Computed values

fluorinated ZnO(101̄0) surface of wurtzite, 11.9 F per nm², surface Zn atom (bonded to 2 F and O, and to 2 F of the adsorbate; 2.6 Å below the adsorbate-free surface's top heavy atom) beside reacted MoF6 (split into F5MoO (with O from the slab, on Zn) and F (on Zn)), 0.75 nm⁻² coverage / HSE06 ΔSCF on r2SCAN+rVV10 geometries (remark: its lab check passed, but had no case like this; the surface is metastable, as it has a lower form; other products may be lower) / EB(Zn 2p3/2) − EB(substrate Zn 2p3/2) 1.07 eV